Calculated properties

At the DFT-r2SCAN level, HfTi2Nb (space group P4/mmm) shows a magnitude of the Ti spin magnetic moment with spin-orbit coupling of 1.11 μ_B. At the r²SCAN+rVV10 level, C4H16ClN8NpO6 (space group C2/c) shows a magnitude of the Np spin magnetic moment with spin-orbit coupling of 1.44 μ_B and a net spin magnetisation including spin-orbit coupling of 1.87 μB per formula unit. According to r²SCAN+U, Ba3CoSb2O9 (space group P-3m1) has a magnitude of the Co spin magnetic moment with spin-orbit coupling of 2.63 μ_B. At the DFT-r2SCAN level, CrAu14Al (space group Amm2) shows a magnitude of the Cr spin magnetic moment with spin-orbit coupling of 3.82 μ_B and a net spin magnetisation including spin-orbit coupling of 4.46 μB per formula unit. At the r²SCAN+rVV10 level, K3Sc2TiTe6 (space group C2/m) shows a magnitude of the Ti spin magnetic moment with spin-orbit coupling of 0.92 μ_B. According to r²SCAN+rVV10, Sr3Pu2HfAs6 (space group C2/m) has a magnitude of the Pu spin magnetic moment with spin-orbit coupling of 4.15 μ_B. According to r²SCAN+U+rVV10, Tl2HgMnBr6 (space group P-1) has a magnitude of the Mn spin magnetic moment with spin-orbit coupling of 4.49 μ_B. According to DFT-r2SCAN, NbFeCoIr (space group Pmmm) has a magnitude of the Nb spin magnetic moment with spin-orbit coupling of 0.42 μ_B, a magnitude of the Fe spin magnetic moment with spin-orbit coupling of 2.53 μ_B, a magnitude of the Co spin magnetic moment with spin-orbit coupling of 1.02 μ_B and a net spin magnetisation including spin-orbit coupling of 2.78 μB per formula unit. At the r²SCAN+U level, Cs2UI2Br4 (space group I4/mmm) shows a magnitude of the U spin magnetic moment with spin-orbit coupling of 1.81 μ_B and a net spin magnetisation including spin-orbit coupling of 1.88 μB per formula unit. According to DFT-r2SCAN, Eu2YTaO7 (space group Cmcm) has a magnitude of the Eu spin magnetic moment with spin-orbit coupling of 5.90 μ_B and a net spin magnetisation including spin-orbit coupling of 11.95 μB per formula unit. According to r²SCAN+rVV10, CsNaSbCl6 (space group P312) has a magnitude of the Sb spin magnetic moment with spin-orbit coupling of 0.19 μ_B. At the r²SCAN+U level, KPuMo2O8 (space group P-3m1) shows a magnitude of the Pu spin magnetic moment with spin-orbit coupling of 4.22 μ_B and a net spin magnetisation including spin-orbit coupling of 4.86 μB per formula unit. At the r²SCAN+rVV10 level, CmAt3 (space group R-3) shows an absolute local spin moment on curium including SOC of 6.69 μ_B. According to r²SCAN+rVV10, LiNpSbS4 (space group Imma) has a magnitude of the Np spin magnetic moment with spin-orbit coupling of 2.79 μ_B. At the r²SCAN+rVV10 level, Tl2InPaTe4 (space group P2/m) shows a magnitude of the Pa spin magnetic moment with spin-orbit coupling of 0.69 μ_B. According to r²SCAN+U, In2PuCl6 (space group P21/c) has a magnitude of the Pu spin magnetic moment with spin-orbit coupling of 3.70 μ_B and a net spin magnetisation including spin-orbit coupling of 3.86 μB per formula unit. According to r²SCAN+U+rVV10, TlVHCl6 (space group P1) has a magnitude of the V spin magnetic moment with spin-orbit coupling of 0.93 μ_B and a net spin magnetisation including spin-orbit coupling of 1.00 μB per formula unit. According to r²SCAN+U, Sr2CuPtO6 (space group P21/c) has a magnitude of the Cu spin magnetic moment with spin-orbit coupling of 0.74 μ_B, a magnitude of the Pt spin magnetic moment with spin-orbit coupling of 0.47 μ_B, a magnitude of the O spin magnetic moment with spin-orbit coupling of 0.20 μ_B and a net spin magnetisation including spin-orbit coupling of 2.65 μB per formula unit. At the DFT-r2SCAN level, Hf3FeGa3Ge2 (space group P-62m) shows a magnitude of the Fe spin magnetic moment with spin-orbit coupling of 1.21 μ_B. According to r²SCAN+U, Rb3Np(PO4)2 (space group P-3m1) has a magnitude of the Np spin magnetic moment with spin-orbit coupling of 3.34 μ_B. At the DFT-r2SCAN level, Na5PuO5 (space group C2/m) shows a magnitude of the Pu spin magnetic moment with spin-orbit coupling of 2.57 μ_B. At the r²SCAN+rVV10 level, Tl3Mn2Se4 (space group C2/c) shows a magnitude of the Mn spin magnetic moment with spin-orbit coupling of 3.97 μ_B. At the DFT-r2SCAN level, CeYBiO2 (space group I4mm) shows a magnitude of the Ce spin magnetic moment with spin-orbit coupling of 0.74 μ_B and a net spin magnetisation including spin-orbit coupling of 0.77 μB per formula unit. According to r²SCAN+U+rVV10, Tl3Mn2Br3Cl4 (space group Immm) has a magnitude of the Mn spin magnetic moment with spin-orbit coupling of 4.39 μ_B. According to DFT-r2SCAN, Li2AcPuF8 (space group I-4) has a magnitude of the Pu spin magnetic moment with spin-orbit coupling of 4.33 μ_B and a net spin magnetisation including spin-orbit coupling of 4.88 μB per formula unit. At the DFT-r2SCAN level, UCr2Si2 (space group I4/mmm) shows a magnitude of the U spin magnetic moment with spin-orbit coupling of 2.04 μ_B, a magnitude of the Cr spin magnetic moment with spin-orbit coupling of 2.78 μ_B and a net spin magnetisation including spin-orbit coupling of 2.24 μB per formula unit. At the DFT-r2SCAN level, NiPt9Sn2 (space group P4/mmm) shows a magnitude of the Ni spin magnetic moment with spin-orbit coupling of 1.31 μ_B and a net spin magnetisation including spin-orbit coupling of 2.23 μB per formula unit. At the r²SCAN+U level, Fr2KU2Si4O14 (space group Cmmm) shows a magnitude of the U spin magnetic moment with spin-orbit coupling of 1.16 μ_B. According to DFT-r2SCAN, RaCrN3 (space group P21/m) has a magnitude of the Cr spin magnetic moment with spin-orbit coupling of 1.17 μ_B, a magnitude of the N spin magnetic moment with spin-orbit coupling of 0.13 μ_B and a net spin magnetisation including spin-orbit coupling of 1.00 μB per formula unit. At the DFT-r2SCAN level, Cr2FeIrN (space group Pmm2) shows a magnitude of the Fe spin magnetic moment with spin-orbit coupling of 2.77 μ_B. According to r²SCAN+rVV10, Tl2SrNpSe4 (space group P2/m) has a magnitude of the Np spin magnetic moment with spin-orbit coupling of 2.92 μ_B. According to r²SCAN+rVV10, CsCdCmSe3 (space group Cmcm) has an absolute local spin moment on curium including SOC of 6.59 μ_B.